Q: What does PET-OMat-S (machine-learned potential) give for trigonal Tl4Bi (P-3m1, no. 164)?
A: The single-crystal elastic constant C44 is 4.55 GPa and the Voigt-Reuss-Hill Poisson ratio ν_VRH is 0.450.

Q: What does PET-OMat-S (machine-learned potential) give for tetragonal BaSr2Cd (I4/mmm, no. 139)?
A: The single-crystal elastic constant C44 is 9.66 GPa, the Voigt-Reuss-Hill Poisson ratio ν_VRH is 0.230, the polycrystalline longitudinal elastic wave velocity vl is 2.576 km s⁻¹, the transverse wave speed cT in a polycrystalline solid is 1.525 km s⁻¹ and the Debye temperature derived from elastic moduli is 139.1 K.

Q: What does SevenNet-l3i5 (machine-learned potential) give for Lu2TeS (R-3m)?
A: The single-crystal elastic constant C44 is 44.61 GPa, the Voigt-Reuss-Hill Poisson ratio ν_VRH is 0.305, the polycrystalline longitudinal elastic wave velocity vl is 3.705 km s⁻¹, the transverse wave speed cT in a polycrystalline solid is 1.964 km s⁻¹ and the Debye temperature derived from elastic moduli is 227.8 K.

Task: estimate the PET-OMat-S (machine-learned potential) result for HfIr2Cu (I4/mmm).
Answer: single-crystal elastic constant C44 94.45 GPa, Voigt-Reuss-Hill Poisson ratio ν_VRH 0.356, polycrystalline longitudinal elastic wave velocity vl 4.201 km s⁻¹, transverse wave speed cT in a polycrystalline solid 1.988 km s⁻¹ and Debye temperature derived from elastic moduli 268.2 K

Task: estimate the PET-OMAD-S (machine-learned potential) result for trigonal ordered Na0.5Li0.5VS2 (P-3m1, no. 164).
Answer: single-crystal elastic constant C44 46.55 GPa, Voigt-Reuss-Hill Poisson ratio ν_VRH 0.234, polycrystalline longitudinal elastic wave velocity vl 6.536 km s⁻¹, transverse wave speed cT in a polycrystalline solid 3.852 km s⁻¹ and Debye temperature derived from elastic moduli 515.9 K

Q: What does PET-OMat-S (machine-learned potential) give for trigonal PdAuIn2 (P-3m1, no. 164)?
A: The single-crystal elastic constant C44 is 25.21 GPa and the Voigt-Reuss-Hill Poisson ratio ν_VRH is 0.415.

Q: What does PET-OMat-S (machine-learned potential) give for rhombohedral TiNiSi4 (R-3m, no. 166)?
A: The single-crystal elastic constant C44 is 88.75 GPa, the Voigt-Reuss-Hill Poisson ratio ν_VRH is 0.276, the polycrystalline longitudinal elastic wave velocity vl is 7.114 km s⁻¹, the transverse wave speed cT in a polycrystalline solid is 3.957 km s⁻¹ and the Debye temperature derived from elastic moduli is 533.9 K.

Task: estimate the SevenNet-l3i5+D3(BJ) (machine-learned potential) result for trigonal Ca2OsO6 (P-3, no. 147).
Answer: single-crystal elastic constant C44 12.65 GPa and Voigt-Reuss-Hill Poisson ratio ν_VRH 0.354

Q: What does SevenNet-0 (machine-learned potential) give for HfZrMoRh (P4mm)?
A: The single-crystal elastic constant C44 is 24.40 GPa, the Voigt-Reuss-Hill Poisson ratio ν_VRH is 0.430, the polycrystalline longitudinal elastic wave velocity vl is 4.392 km s⁻¹, the transverse wave speed cT in a polycrystalline solid is 1.538 km s⁻¹ and the Debye temperature derived from elastic moduli is 197.4 K.

Task: estimate the DFT-PBEsol result for In4GaAs5 (I-4).
Answer: single-crystal elastic constant C44 38.26 GPa, Voigt-Reuss-Hill Poisson ratio ν_VRH 0.286, HV (empirical estimate) 4.372 GPa, polycrystalline longitudinal elastic wave velocity vl 4.167 km s⁻¹, transverse wave speed cT in a polycrystalline solid 2.282 km s⁻¹ and Debye temperature derived from elastic moduli 252.6 K

Q: What does PET-OMat-S+D3(BJ) (machine-learned potential) give for Rb5CuSb2 (R-3m)?
A: The single-crystal elastic constant C44 is 3.45 GPa and the Voigt-Reuss-Hill Poisson ratio ν_VRH is 0.308.

Task: estimate the PET-OMat-S (machine-learned potential) result for La2NiAg (R3m).
Answer: single-crystal elastic constant C44 20.51 GPa, Voigt-Reuss-Hill Poisson ratio ν_VRH 0.389, polycrystalline longitudinal elastic wave velocity vl 2.972 km s⁻¹, transverse wave speed cT in a polycrystalline solid 1.267 km s⁻¹ and Debye temperature derived from elastic moduli 140.4 K

Q: What does SevenNet-0 (machine-learned potential) give for rhombohedral ordered Ba0.8Sr0.2Te (R-3m, no. 166)?
A: The single-crystal elastic constant C44 is 15.52 GPa, the Voigt-Reuss-Hill Poisson ratio ν_VRH is 0.355, the polycrystalline longitudinal elastic wave velocity vl is 2.692 km s⁻¹, the transverse wave speed cT in a polycrystalline solid is 1.275 km s⁻¹ and the Debye temperature derived from elastic moduli is 122.2 K.

Task: estimate the PET-MAD-S 1.6 (machine-learned potential) result for rhombohedral PbCdSTe (R3m, no. 160).
Answer: single-crystal elastic constant C44 11.80 GPa, Voigt-Reuss-Hill Poisson ratio ν_VRH 0.397, polycrystalline longitudinal elastic wave velocity vl 2.222 km s⁻¹, transverse wave speed cT in a polycrystalline solid 0.918 km s⁻¹ and Debye temperature derived from elastic moduli 96.40 K

Q: What does MACE-MPA-0 (machine-learned potential) give for hexagonal Ti3Ni2Au3 (P-62m, no. 189)?
A: The single-crystal elastic constant C44 is 47.37 GPa, the Voigt-Reuss-Hill Poisson ratio ν_VRH is 0.338, the polycrystalline longitudinal elastic wave velocity vl is 4.276 km s⁻¹, the transverse wave speed cT in a polycrystalline solid is 2.116 km s⁻¹ and the Debye temperature derived from elastic moduli is 283.3 K.

Task: estimate the PET-OMAD-S (machine-learned potential) result for hexagonal WRuSi2 (P-6m2, no. 187).
Answer: single-crystal elastic constant C44 184.1 GPa and Voigt-Reuss-Hill Poisson ratio ν_VRH 0.317

Q: What does DFT-PBEsol give for Y2CuAl (Fm-3m)?
A: The single-crystal elastic constant C44 is 44.21 GPa, the Voigt-Reuss-Hill Poisson ratio ν_VRH is 0.300, the polycrystalline longitudinal elastic wave velocity vl is 4.711 km s⁻¹, the transverse wave speed cT in a polycrystalline solid is 2.519 km s⁻¹ and the Debye temperature derived from elastic moduli is 299.3 K.

Task: estimate the SevenNet-l3i5 (machine-learned potential) result for tetragonal Ta4WRu3 (I4/mmm, no. 139).
Answer: single-crystal elastic constant C44 54.24 GPa, Voigt-Reuss-Hill Poisson ratio ν_VRH 0.430, polycrystalline longitudinal elastic wave velocity vl 4.256 km s⁻¹, transverse wave speed cT in a polycrystalline solid 1.493 km s⁻¹ and Debye temperature derived from elastic moduli 199.3 K

Task: estimate the SevenNet-0 (machine-learned potential) result for tetragonal Mg6ZnGa (I4/mmm, no. 139).
Answer: single-crystal elastic constant C44 10.93 GPa, Voigt-Reuss-Hill Poisson ratio ν_VRH 0.406, polycrystalline longitudinal elastic wave velocity vl 4.283 km s⁻¹, transverse wave speed cT in a polycrystalline solid 1.705 km s⁻¹ and Debye temperature derived from elastic moduli 209.1 K

Q: What does PET-MAD-S 1.6 (machine-learned potential) give for rhombohedral HgGa4P4S (R3m, no. 160)?
A: The single-crystal elastic constant C44 is 37.22 GPa, the Voigt-Reuss-Hill Poisson ratio ν_VRH is 0.259, the polycrystalline longitudinal elastic wave velocity vl is 5.109 km s⁻¹, the transverse wave speed cT in a polycrystalline solid is 2.915 km s⁻¹ and the Debye temperature derived from elastic moduli is 348.8 K.

Task: estimate the GFN1-xTB (tight binding) result for tetragonal ordered In0.2Ga0.8As (I-4m2, no. 119).
Answer: single-crystal elastic constant C44 29.27 GPa, Voigt-Reuss-Hill Poisson ratio ν_VRH 0.314, HV (empirical estimate) 3.789 GPa, polycrystalline longitudinal elastic wave velocity vl 4.194 km s⁻¹, transverse wave speed cT in a polycrystalline solid 2.184 km s⁻¹ and Debye temperature derived from elastic moduli 251.4 K

Task: estimate the SevenNet-0 (machine-learned potential) result for BiZnAsO (R-3m).
Answer: single-crystal elastic constant C44 9.05 GPa, Voigt-Reuss-Hill Poisson ratio ν_VRH 0.401, polycrystalline longitudinal elastic wave velocity vl 3.480 km s⁻¹, transverse wave speed cT in a polycrystalline solid 1.417 km s⁻¹ and Debye temperature derived from elastic moduli 177.5 K

Task: estimate the PET-OMat-S (machine-learned potential) result for PbGe4SSe4 (R3m).
Answer: single-crystal elastic constant C44 23.16 GPa, Voigt-Reuss-Hill Poisson ratio ν_VRH 0.263, polycrystalline longitudinal elastic wave velocity vl 3.226 km s⁻¹, transverse wave speed cT in a polycrystalline solid 1.830 km s⁻¹ and Debye temperature derived from elastic moduli 208.4 K

Q: What does PET-OMat-S (machine-learned potential) give for tetragonal V4CrNi (P4/mmm, no. 123)?
A: The single-crystal elastic constant C44 is 43.40 GPa, the Voigt-Reuss-Hill Poisson ratio ν_VRH is 0.384, the polycrystalline longitudinal elastic wave velocity vl is 6.023 km s⁻¹, the transverse wave speed cT in a polycrystalline solid is 2.612 km s⁻¹ and the Debye temperature derived from elastic moduli is 376.7 K.